Simulation summary

Crystal & Symmetry & Case & Theory & Remark & Result \\
\hline
AgGaSi$_{3}$H$_{2}$Br$_{3}$ & P$\bar{1}$ & - & r²SCAN & - & lightest principal electron mass 0.28 m_e; electron effective mass in the heaviest direction 0.50 m_e; energy of the next band above the CBM at the same k-point, relative to the CBM 0.40 eV; minimum interband spacing to the next-higher band over near-edge electron states 0.31 eV; energy separation between the CBM and the opposite-spin conduction band edge 0.00 eV; hole effective mass in the lightest direction 0.34 m_e \\
H$_{6}$Si$_{4}$O$_{5}$ & P321 & - & r2SCAN+D4 & - & net spin moment 0.00 μB per atom \\
HfCu$_{4}$Si$_{2}$ & P4$_{2}$/mnm & - & r²SCAN & - & shear modulus G 71 GPa; E-modulus 186 GPa \\
Zn$_{5}$I$_{2}$O$_{12}$ & Pn$\bar{3}$ & - & r²SCAN & - & formation energy from the elements -0.96 eV/atom \\
stannite-type Ag$_{2}$ZnGeSe$_{4}$ & - & - & HSE06 & - & calculated E$_{g}$ (direct) 0.83 eV; calculated fundamental gap including spin–orbit effects 0.74 eV; calculated density 5.53 g/cm³; energy relative to competing phases 31 meV atom⁻¹ \\
Ca$_{2}$Ta$_{2}$O$_{7}$ & Fd$\bar{3}$m & ion: O, by: vacancy, directions: 1 & r2SCAN (on a learned potential's structures, which DFT didn't relax again where its forces were small, with any size correction from that potential's own relaxations) & - & O vacancy migration barrier along the lowest-energy path 2.75 eV \\
NbVO$_{4}$ (001) & Pbcn & - & r²SCAN & - & surface energy γ 1.00 J/m² \\
La$_{7}$In$_{3}$O$_{2}$ & Cmmm & - & r²SCAN & - & calculated density 6.88 g/cm³; energy relative to competing phases 39 meV atom⁻¹; cohesive energy (E$_{coh}$) 4.77 eV/atom; density of states at the Fermi energy 0.58 per eV per atom \\
Zn5In2Sn5N12 & Pc & (130) surface & r2SCAN+rVV10 & may be polar & surface energy γ 1.70 J/m² \\
GaAlGeO$_{5}$ & Pnma & - & HSE06 & - & net spin moment 0.00 μB per atom \\
Li$_{8}$Sr$_{3}$Ca$_{3}$Si$_{4}$N$_{12}$ & P1 & - & r²SCAN & - & volume per atom 12.3 Å³ per atom \\
ZnCN$_{2}$ (101) & I$\bar{4}$2d & - & r²SCAN & - & surface energy γ 0.87 J/m² \\
Ti$_{4}$GaGe & P$\bar{6}$ & - & r²SCAN & - & volume per atom 16.4 Å³ per atom \\
Zr$_{2}$Ti$_{2}$C$_{3}$As & P6$_{3}$/mmc & - & r²SCAN & - & bulk modulus 204 GPa \\
CsBa2La18Cu32Au6 & R-3m & - & r²SCAN & the magnetic order is undecided & net spin moment 0.01 μB per atom \\
RaRhAl$_{4}$ & Cmcm & - & r²SCAN & - & net spin moment 0.00 μB per atom \\